| compound | symmetry | method | remark | K/G | speed of sound (longitudinal) [km/s] | S-wave velocity VS [km/s] | average speed of sound [km/s] | Debye temperature [K] | minimum lattice thermal conductivity κ_min [W/m-K] |
|---|---|---|---|---|---|---|---|---|---|
| Ga2Ir2Co2FeMn | P-4m2 | DFT (r2SCAN) | metallic, and in good metals electrons carry most of the heat | 2.37 | 5.20 | 2.70 | 3.02 | 385 | 1.1 |